{"formula": "ZnPd5Ti", "sg": "P4/mmm", "xc": "LDA", "energy of formation [eV/atom]": -0.47}